{"compound": "ordered Ba1.5Sr0.5H3NSe6", "space_group": "P-6", "method": "HSE06@PBE", "remark": "doubtful", "calculated widest gap near the Fermi level [eV]": 0.729}
{"compound": "ordered Hf0.5Ti0.5O2", "space_group": "P-421m", "system": "(1 0 0) surface plane, t_film = 4.7 Å", "method": "DFT-PBE", "electron affinity [eV]": 3.80}
{"compound": "Pt5Al3 intermetallic", "space_group": "Pbam", "system": "Pb_Al (next to 4 Al and 8 Pt), 1 out of 12", "method": "DFT-PBEsol", "density of states within about 0.4 eV of the Fermi level [states/eV per atom]": 0.310}
{"compound": "α-AlH3", "system": "(11-20) surface plane, t_film = 11.2 Å", "method": "PBE0@PBE", "electron affinity [eV]": 4.18}